gaseous HfEt3
functional: PBE0-D3(BJ)
dipole moment: 0.02 D
HOMO energy: -4.51 eV
calculated HOMO-LUMO gap: 3.22 eV
zero-point energy: 492.5 kJ/mol
standard entropy at 298 K: 488 J/(mol K)
harmonic wavenumber of the strongest infrared band: 3023 cm-1

gaseous Cu(hfac)(PF3), hfac: hexafluoroacetylacetonato
functional: PBE0-D3(BJ)
dipole moment: 2.37 D
HOMO energy: -7.74 eV
calculated HOMO-LUMO gap: 5.13 eV
zero-point energy: 204.6 kJ/mol
standard entropy at 298 K: 592 J/(mol K)
harmonic wavenumber of the strongest infrared band: 918 cm-1

isolated neutral He–Ni diatomic system, lowest electronic state found, positive if the Ni end is positive
functional: scalar-relativistic r²SCAN
dipole moment (0.05 Å apart): 0.69 D
dipole moment (0.07 Å apart): 0.89 D
dipole moment (0.1 Å apart): 1.03 D
dipole moment (0.125 Å apart): 1.09 D
dipole moment (0.15 Å apart): 1.15 D
dipole moment (0.2 Å apart): 1.26 D

gaseous SiH2, name: silylene
functional: ωB97M-V without VV10//ωB97X-D3(BJ)
dipole moment: 0.00 D
mean static electronic polarizability: 5.32 Å³